Simulation summary

- pre-abstraction complex for Hf(CH3O)4 + NH2 → Hf(CH3O)3(HCHO) + NH3 (gas phase), 2S+1 = 2: ωB97X-D3(BJ) S_rel (298 K, 1 bar, separated reactants as zero) -117.9 J/(mol K), length of the additional Hf-N bond between the two reactants 2.41 angstrom, Mayer bond order for the additional inter-reactant Hf-N bond 0.29, Hirshfeld fragment charge (first reactant) -0.23 e, fragment spin population of reactant 1 0.06
- the reactant complex of the gas-phase protolysis TaH3Cp2 + HBr → TaH3CpBr + CpH, singlet: ωB97X-D3(BJ) S_rel (298 K, 1 bar, separated reactants as zero) -134.9 J/(mol K), Hirshfeld fragment charge (first reactant) 0.10 e
- encounter complex in the gas-phase protolytic reaction of TiI4 with CH3SH yielding Ti(CH3S)I3 and HI, S = 0: ωB97X-D3(BJ) S_rel (298 K, 1 bar, separated reactants as zero) -147.1 J/(mol K), Hirshfeld fragment charge (first reactant) -0.21 e
- reactant complex of the gas-phase abstraction MoH2(EtCp)2 + CH3 → MoH2(cyclo[C(CHCH3)CHCHCHCH])(EtCp) + CH4, 2S+1 = 2: ωB97X-D3(BJ) S_rel (298 K, 1 bar, separated reactants as zero) -95.4 J/(mol K), Hirshfeld fragment charge (first reactant) 0.01 e, fragment spin population of reactant 1 0.02